DFT results

We ran HISS on Cl substituting for Br in a sheet of ZrS2Br2 (3.57% Cl) (remark: doubtful: the result may have an error that comes from the set-up or the analysis) and found that its ionization energy is 7.17 eV.

When the (001) facet of titanium copper antimonide (TiCuSb) [I4/mmm] (film 13.4 angstroms in thickness) is calculated with r2SCAN+SOC, the work function is 3.68 eV.

When TlSe-type InGaSe<sub>2</sub> [I4/mcm] is calculated with SCAN+rVV10 (remark: doubtful: it includes the strain energy of another functional's geometry), the formation energy is -0.52 eV per atom.

We ran r2SCAN meta-GGA on the (100) LaFe<sub>2</sub>PN surface [Cmcm] (film 3.7 angstroms in thickness) and found that its mean distance to the nearest neighbour is 1.977 Å, its distance between the film's outermost nuclei is 2.023 Å and its shortest distance between two atoms is 1.692 Å.

We ran HSE06 hybrid DFT on magnesium lanthanum oxide (MgLa<sub>2</sub>O<sub>4</sub>) [Cmce] and found that its volume is 13.7 Å³ per atom.

We ran r2SCAN meta-GGA on a Sc substitutional on Nb (8-fold site) in hexagonal pentaniobium trisilicide (sublattice concentration 1/20) and found that its density of states within about 0.4 eV of the Fermi level is 0.701 states/eV per atom.

We ran r2SCAN meta-GGA on BeCd<sub>2</sub>SeTe<sub>2</sub> [I-4m2] and found that its formation energy is -0.56 eV per atom.

We ran r2SCAN meta-GGA on InAl<sub>5</sub>P<sub>2</sub>As<sub>4</sub> [P1] (remark: doubtful) and found that its electron effective mass is 0.33 electron masses.